Simulation summary

According to a mean-field microkinetic model on rev-vdW-DF2 (worse than guessing on published processes), thermal ALD of Pt on Pt(111) from Pt(CH3)2(cod), then H2 (doses: 10 Pa for 2 s then 100 Pa for 10 s, with 5 s purges, cod: 1,5-cyclooctadiene) (remark: this model missed its lab check; the precursor already loosens a ligand as it lands; the model has no sink for the precursor's carbon, so any that stays limits growth; no growth of Pt; that may be false, as this functional puts deposition too far uphill) has a net Pt growth per cycle (100 °C) of 0.00 atoms/nm².